compound	symmetry	theory	calculated band gap (including any spin-orbit correction) minus the self-trapped hole level depth [eV]
triclinic SrMo2O11Se2	P-1	derived from HSE06, and from the study of self-trapping (r²SCAN+rVV10, with the carrier's self-interaction removed), with any spin-orbit correction	2.37